YScIr [No. 62] by DFT-PBEsol => average volume per atom 21.2 Å³/atom
Au₂Ag₅Al [No. 55], neutral aluminum on the silver site (site 1 of 3), 32-atom supercell, elemental reference states by DFT-HSE06 (remark: doubtful: it includes the strain energy of another functional's geometry) => defect formation energy -0.23 eV
Ca₂Pt₃CuGa₄ [No. 115], scandium incorporated on the calcium sublattice, 1 of 8 replaced by DFT-r2SCAN => a-axis length 4.148 Å, cell length c 10.62 Å, mean dopant-site bond length (CN = 16) 3.246 Å, lattice volume change on a per-atom basis -1.510 %
Zr₂TiGa₂ (100) [No. 127], t_film = 10.5 Å by HISS => density of states within about 0.2 eV of the Fermi energy 0.404 states/eV per atom, spin polarization near the Fermi level 2.60 %, largest on-site spin moment 1.508 μB
IrRhCoCu (11-20) [No. 156], t_film = 5.3 Å by DFT-HSE06 => net magnetic moment μ 0.99 μ_B/atom
GaAlSeS [P-3m1], sheet, 4 layers by rVV10 => ionisation energy 6.02 eV
AgSbS [Pnma], (100) surface, 18.5 Å film by DFT (LDA) => electron affinity 4.67 eV
Ir₂Ni₃Cu₃Al₈ [No. 99] by DFT-PBEsol => density of states within about 0.4 eV of the Fermi energy 0.339 states/eV per atom